Simulation summary

| Compound | Space group | Method | Volume per atom [Å³/atom] |
|---|---|---|---|
| Pd4AuSn | C2 | DFT-r2SCAN | 16.1 |
| ScSiTe3 | P-31m | PET-OMat-S+D3(BJ) (machine-learned potential) | 28.8 |
| MgScTi | P4/nmm | optB88-vdW | 20.7 |
| In3GaAl2P6 | P3m1 | PET-MAD-S 1.6+D3(BJ) (machine-learned potential) | 22.7 |